Computed values

At the HISS level, N substituting for S in AuAg2S2 (space group I4/mmm) (1 in 10) shows a density of states within about 0.4 eV of the Fermi level of 0.210 states/eV per atom. At the r2SCAN meta-GGA level, Mn_{V} (site 2 of 2) in Ta3NbV2C6 (space group P3m1) (1-in-8 replacement) (remark: doubtful: the cells may differ in a second way, such as a distortion that only some of them made, so their differences needn't come from the stated change) shows a density of states within about 0.4 eV of the Fermi level of 0.375 states/eV per atom. At the r2SCAN meta-GGA level, Ag substituting for Mn (site 2 of 3) in Mn3WO6 (space group R3) (1 in 12) shows a calculated widest gap near the Fermi level of 1.091 eV and a calculated gap between filled and empty levels of 0.000 eV. At the r2SCANh level, Pb_{Sn} in ordered Sn0.25Ge0.375Si0.375 (space group Amm2) (1-in-8 replacement) shows a calculated widest gap near the Fermi level of 0.383 eV and a calculated gap between filled and empty levels of 0.383 eV. According to r2SCAN meta-GGA, Fe4Co4Si3Ge (space group Pm) has a magnetic moment of 1.18 μB per atom. At the PET-MAD-S 1.6 (machine-learned potential) level, neutral Va_{Te} (site 1 of 3) in Hf2TaSe3Te3 (space group P3m1) (36-atom simulation cell, with respect to the elemental phases) (remark: doubtful: it includes the strain energy of another functional's geometry) shows a formation energy of 2.93 eV. At the r2SCAN meta-GGA level, a (1 1 0) slab of Fr2TlRhF6 (space group Fm-3m) (6.5 Å thick film) shows a calculated band gap of 2.45 eV. At the r2SCAN meta-GGA level, Hf2Zr3Sb3 (space group P63/mcm) shows a lattice constant a of 8.455 Å and a lattice constant c of 5.735 Å. According to r2SCAN+SOC, the (010) surface of Sc5SbSe4 (space group Immm) (9.7 Å film) has a density of states within about 0.2 eV of the Fermi level of 0.673 states/eV per atom. According to DFT (PBEsol), the (110) surface of MnFeAs (space group F-43m) (5.7 Å film) (remark: doubtful) has a surface energy of 1.92 J/m². At the r2SCAN+rVV10 level, the (101) surface of CaAg4Zn2 (space group I4/mmm) (12.5 Å film) shows a density of states within about 0.2 eV of the Fermi level of 0.296 states/eV per atom. According to r2SCAN meta-GGA, Ga4AlBN4Bi2 (space group Cm) has a volume of 16.6 Å³ per atom. According to HSE12s, titanium diselenide (TiSe2) (space group P63/mmc) has a density of states within about 0.4 eV of the Fermi level of 0.228 states/eV per atom. According to r2SCAN meta-GGA, Zr4Co4AlGa (space group C2/m) has a formation energy of -0.41 eV per atom. According to r2SCAN meta-GGA, Si_{Ga} in Co7Ga (space group Fm-3m) (1-in-4 replacement) (remark: doubtful) has a net spin moment of the cell of 46.96 μB. At the HSE06 hybrid DFT level, a (100)-oriented film of Ti2Pt2In (with a thickness of about 7 Å, orientation given in the ordered crystal's own axes) shows a density of states within about 0.2 eV of the Fermi level of 0.579 states/eV per atom. According to EAM (force field), Fe2Co3Pd2 (space group C2/m) has an elastic Debye temperature of 330.6 K. At the HSE06 hybrid DFT level, a (1 0 1) slab of V4MoIr5 (space group P4/mmm) (8.1 Å thick film) (remark: doubtful: it includes the strain energy of another functional's geometry) shows a surface energy of 2.95 J/m². According to DFT (PBEsol), a (1 0 0) slab of Ni4Al (space group Imma) (7.6 Å thick film) has a surface energy of 2.35 J/m². According to DFT-LDA, a (10-10) slab of Li4BaBi2 (space group R-3m) (7.0 Å thick film) (remark: doubtful: it includes the strain energy of another functional's geometry) has a surface energy of 0.76 J/m². At the DFT-LDA level, a (1 0 0) slab of lithium zinc phosphate (LiZnPO4) (space group I-4) (11.8 Å thick film) shows an electron affinity of 4.14 eV. At the PET-OMat-S (machine-learned potential) level, ScPd7As2 (space group I4/mmm) shows an elastic constant C44 of 54.27 GPa, a Poisson's ratio (Hill average) of 0.358, a longitudinal speed of sound in a polycrystal of 4.537 km/s, a transverse speed of sound in a polycrystal of 2.134 km/s and an elastic Debye temperature of 279.6 K. According to HSE06 hybrid DFT, the (110) surface of PdAu2Sn2Sb2 (space group C2/m) (11.9 Å film) has a calculated band gap of 0.00 eV. According to r2SCAN meta-GGA, neutral Zn_{Cd} (site 2 of 2) in Cd2ZnS3 (space group Pmn21) (calculated in a cell of 24 atoms) has a mean outward shift of the defect site's first shell of neighbours of -0.159 Å and a largest shift of a host atom of 0.167 Å. At the sX-LDA level, an atomically thin sheet of HfZrS2Se2 (space group Cm) (3 ML) shows a calculated band gap of 0.96 eV. At the r2SCAN-L level, WRh8 (space group I4/mmm) (remark: doubtful: it includes the strain energy of another functional's geometry) shows a formation energy of -0.13 eV per atom. At the HSE06 hybrid DFT level, HfZrTiPd2Ni2As4 (space group Pm) shows a calculated band gap of 0.00 eV. According to WC, a (001)-oriented film of RhAsTe (roughly 12 Å in thickness, outermost As sites occupied by P) has an ionization energy of 4.87 eV. At the r2SCAN meta-GGA level, neutral O_{i} in Pd3Cu5 (space group Cmmm) (calculated in a cell of 32 atoms) shows a density of states within about 0.4 eV of the Fermi level of 0.460 states/eV per atom. According to rSCAN, neutral H_{i} in SrPdP (space group P-6m2) (24-atom simulation cell, with respect to the elemental phases) (remark: doubtful: it includes the strain energy of another functional's geometry) has a formation energy of 0.16 eV. According to r2SCAN meta-GGA, Ni5AlAs (space group P4/mmm) has a lattice constant a of 3.615 Å, a lattice constant c of 6.343 Å, a density of 7.918 g/cm³, a mean distance to the nearest neighbour of 2.370 Å and a mean distance from Al to its 12 nearest neighbours of 2.514 Å. At the DFT (PBEsol) level, Ag_{Ni} (site 1 of 4) in FeNi7 (space group P-6m2) (dopant: Ag, 3.57%) shows a lattice constant a of 2.469 Å, a lattice constant c of 16.19 Å, a mean distance from the doped site to its 12 nearest neighbours of 2.516 Å and a change in volume per atom of 1.960 %.